Crystal & Space group & Case & Method & Remark & Result & measured \\
\hline
rocksalt tin selenide & Fm$\bar{3}$m & - & PW91 & - & longitudinal acoustic velocity (polycrystalline average) 3.905 km s⁻¹; shear sound speed (polycrystalline) 2.252 km s⁻¹; elastic Debye temperature θ$_D$ 246.4 K & SnSe (Pnma): transverse speed of sound 1250 m/s (ultrasonic pulse echo); SnSe (orthorhombic distorted rock salt, Pnma): Debye temperature 188 K (300 K); SnSe (α, Pnma): longitudinal speed of sound 2717 m/s \\
half-Heusler TiPtSn & F-43m & +1.5% biaxial strain in the (001) plane & DFT-PBE & - & energy difference ΔE with respect to the unstrained lattice 4.700 meV/atom; average of the two in-plane principal stresses (tension taken as positive) 2.752 GPa & - \\
InCuCl$_4$ & Cmmm & under an applied pressure of 6 GPa & DFT-HSE06 & - & calculated electronic band gap 1.29 eV & - \\
In6GaAlN8 & Pm & at 3 GPa & DFT-PBE & - & average volume per atom 14.5 Å3/atom & - \\
WTiTe4 & Cm & - & rev-vdW-DF2 & - & ρ 7.947 g/cc; mean nearest-neighbor separation 2.746 Å; a-axis length 13.74 Å; unit-cell parameter b 3.608 Å; lattice parameter c 6.337 Å; cell angle beta (conventional cell) 99.25 deg & - \\
VCaF$_7$ & P2$_1$/m & - & PBE+U & - & average volume per atom 12.9 Å3/atom & - \\
Rb$_2$GeSe$_3$ & C2/m & +3% (001) biaxial strain, out-of-plane dimension fixed & DFT-PBEsol & - & electron effective mass m* 1.01 mₑ & - \\
Zn$_2$HgCdS$_4$ & P3m1 & +1.2% (0001) biaxial strain & Stillinger-Weber (force field) & without LO-TO splitting & top zone-centre optical mode 445 cm^-1 & - \\
Janus PtSSe & P3m1 & +2.4% biaxial strain in the (0001) plane & PBE+D3(BJ) & - & energy difference ΔE with respect to the unstrained lattice 14.02 meV/atom; average of the two in-plane principal stresses (tension taken as positive) 5.086 GPa & - \\
HfMo2N3 & Cm & - & SCAN & - & electronic density of states near the Fermi level (within about 0.4 eV) 0.272 states/eV per atom & - \\
iron monosilicide & Pm$\bar{3}$m & - & revPBE & doubtful: it includes the strain energy of another functional's geometry & energy difference ΔE with respect to the P213 phase 30.61 meV/atom & - \\
PtCo$_3$Fe$_2$ & Cmmm & -3% (001) biaxial strain & EAM (force field) & - & average volume per atom 11.3 Å3/atom & - \\